DFT results

- gas-phase dissociative electron attachment e⁻ + Se(NMe2) → Se⁻ + NMe2: PBE0-D3(BJ)//ωB97X-D3(BJ) (remark: not checked against measurements) thermodynamic threshold energy at 0 K 0.52 eV
- gas-phase dissociative electron attachment e⁻ + AlMe2(dmp) → AlMe(dmp) + CH3⁻, dmp: 3-dimethylaminopropyl: B2GP-PLYP-D3(BJ)//ωB97X-D3(BJ) (remark: not checked against measurements) thermodynamic threshold energy at 0 K 3.65 eV
- dissociative ionization of gaseous MoH$_5$ into MoH$_4$ + H⁺ + 2 e⁻ by electron impact: PBE0-D3(BJ)//ωB97X-D3(BJ) (remark: not checked against measurements) thermodynamic threshold energy at 0 K 15.67 eV
- the gas-phase dissociative ionization e⁻ + SnCl2Br → SnCl2⁺ + Br + 2 e⁻: ωB97M-V//ωB97X-D3(BJ) (remark: not checked against measurements) thermodynamic threshold energy at 0 K 11.21 eV